1. Ti2NbRuN4 (P-6m2): HSE03 calculated band gap 0.0 eV
2. orthorhombic sodium lead iodide Na2PbI4 (Imma, No. 74): DD-RSH-CAM calculated band gap 2.2 eV